First-principles data

Calculations on Heusler Cu$_{2}$HfAl (structure optimized with r2SCAN) with HSE06 yield a ρ₀ × λ, isotropic constant electron mean free path of 11.9 ×10⁻¹⁶ Ω m².